Compound  Space group  Functional  Average volume per atom [Å³ per atom]
NbFe intermetallic  Pm-3m  r2SCAN meta-GGA  14.6
Sc4InGeC2  P-6m2  GGA-PBEsol  17.1
Rb2ScAgF6  R-3  SevenNet-l3i5 (machine-learned potential)  18.0
Mn2ReCdGe2  Cccm  HISS  19.0